First-principles data

Task: estimate the r2SCAN+rVV10 result for a C atom (in C2H6Al; bonded to 3 H and Al; C-Al 1.98 Å) of the adsorbed product of the step O-H* + AlMe3 → O-AlMe2* + CH4 on hydroxylated monoclinic HfO₂(-111) slab carrying 2.3 terminal OH groups, 2.3 bridging OH groups and 2.3 H₂O molecules per square nanometer of surface (coverage 0.76 per nm²) (remark: the product may have lower forms).
Answer: shortest bond length C-H 1.09 Å, longest bond length C-H 1.10 Å and height above the adsorbate-free surface's top heavy atom 1.3 Å

Q: What does r2SCAN+rVV10 give for a C atom (bonded to 3 H and N; one of 6 alike) of intact adsorbed ZrCp(NMe2)3 on bare monoclinic ZrO2(-111) (coverage 0.75 per nm²)?
A: The shortest bond length C-H is 1.09 Å, the longest bond length C-H is 1.10 Å, the bond length C-N is 1.47 Å and the height above the adsorbate-free surface's top heavy atom is 2.0 Å.